Simulation summary

Compound	Case	Theory	Remark	Electron collisional ionisation rate coefficient in a Maxwellian plasma with kT_e = 2 eV [m³/s]	Electron collisional ionisation rate coefficient in a Maxwellian plasma with kT_e = 3 eV [m³/s]	Electron collisional ionisation rate coefficient in a Maxwellian plasma with kT_e = 5 eV [m³/s]	Electron collisional ionisation rate coefficient in a Maxwellian plasma with kT_e = 10 eV [m³/s]
gaseous InF(OH)2	name: fluorodihydroxoindium	binary-encounter-Bethe (BEB) theory on Hartree-Fock orbitals with an ωB97M-V threshold	not checked against measurements	5e-17	6.1e-16	5.6e-15	3.8e-14
gaseous CHI2	name: diiodomethyl radical	binary-encounter-Bethe (BEB) theory on Hartree-Fock orbitals with an ωB97M-V threshold	not checked against measurements	7.6e-16	5e-15	2.6e-14	1.1e-13